Computed values

## O vacancy near the interface between amorphous SiO$_{2}$ and monolayer MoS$_{2}$, SiO$_{2}$ on top, 7.5 Å into the amorphous SiO2 from interface 1, at a site bonded to 2 Si
HSE06+D3(BJ) results
remark: one site in one model; a metastable level; includes a wider rearrangement of the stack; not converged with the cell's size; this method missed its lab check
Fermi level at the +2/+1 charge-state crossover, relative to the monolayer MoS$_{2}$ VBM: 1.30 eV
(+2/+1) transition level below the conduction band minimum of monolayer MoS$_{2}$: 0.82 eV
thermodynamic transition level ε(+2/+1) relative to the valence band maximum of amorphous SiO$_{2}$: 4.03 eV
(+2/+1) charge transition level below the CBM of amorphous SiO$_{2}$: 3.44 eV

## O_i near the a-Al$_{2}$O$_{3}$/1L-MoS$_{2}$ interface, 5.5 Å into the amorphous Al2O3 from interface 1, bonded to 2 Al + 1 O at charge +1, bonded to 3 Al at charge -2
r2SCAN+rVV10 results
remark: one site in one model; the glass itself may hold the carrier; not converged with the cell's size; its depth differs with its charge; the same calculation in HSE06 missed its lab check
Fermi level at the 0/-2 charge-state crossover, relative to the monolayer MoS$_{2}$ VBM: 0.66 eV